SnGaCa2Ba2 in P-1 was studied in HSE06, where its density of states within about 0.4 eV of the Fermi level equals 0.623 states/eV per atom, its highest zone-centre vibration of the computed cell equals 168.0 cm⁻¹ and its energy of mixing from BaCaGa and BaCaSn in the C2/m structure equals -7.998 meV/atom.
PtIrW2 in P4/mmm was studied in OFR2, where its volume equals 15.0 Å³/atom.
GaNiP in F-43m was studied in GGA-PBEsol, where its formation energy equals -0.36 eV/atom.
Within r²SCAN, ordered Ba0.5Sr0.5CaOTe in P3m1 (+2.4% biaxial strain parallel to (0001)) is found to have a lowest optical phonon at the zone centre (negative if imaginary) of 48.19 cm⁻¹, a mean electronic relative permittivity of 4.192, a long-wavelength refractive index (mean over directions) of 2.047 and a birefringence (extraordinary less ordinary index) of -0.019.
Within DD-r²SCANH, Mg3GeSe4 in I-42m is found to have a calculated band gap of 2.24 eV.
CaSiSeO6 in P312 was studied in HSE06, where its elastic constant C33 equals 174.2 GPa, its elastic constant C44 equals 54.33 GPa, its Poisson's ratio (Hill average) equals 0.260, its longitudinal speed of sound in a polycrystal equals 7.776 km/s, its transverse speed of sound in a polycrystal equals 4.426 km/s and its elastic Debye temperature equals 659.6 K.
In3Pd2Ni in P-3m1 (lattice parameters set to Pd2PtIn3 values) was studied in HSE12s (remark: without LO-TO splitting), where its highest zone-center phonon frequency equals 153 cm-1.
Ni2RhTi in I4/mmm (P = 4.5 GPa) was studied in MACE-MPA-0 (machine-learned potential), where its lowest optical phonon at the zone centre (negative if imaginary) equals 138.7 cm⁻¹.
Within GGA-PBEsol, Al2AuAgO4 in P-6m2 is found to have a calculated smallest direct gap of 1.798 eV.
Within r²SCAN, BaIrSiO6 in P312 (+1% uniaxial strain along [11-20]) is found to have a volume of 13.9 Å³/atom.
GeSb2Te4 in R3m (-1% biaxial strain parallel to (0001)) was studied in r²SCAN+rVV10, where its lattice constant a equals 4.180 Å, its lattice constant c equals 43.21 Å, its density equals 6.296 g/cm³, its mean distance to the nearest neighbour equals 2.952 Å, its shortest distance from Sb to its first shell of neighbours equals 2.972 Å and its longest distance from Sb to its first shell of neighbours equals 3.165 Å. Experimentally, unstrained GeSb2Te4 (stable, layered, R-3m) has a density of 6.467 g/cm³ (calculated from lattice parameters).
Ni2Sc2Ge in Immm (+1% biaxial strain parallel to (010)) was studied in HSE06, where its lowest optical phonon at the zone centre (negative if imaginary) equals 120.0 cm⁻¹.